r²SCAN gives LaIr3PtBe4 [I4mm] a calculated electronic band gap of 0.00 eV.